Simulation summary

| compound | symmetry | functional | average volume per atom [Å³ per atom] |
|---|---|---|---|
| Mg23ON15H | P1 | r2SCANh | 12.2 |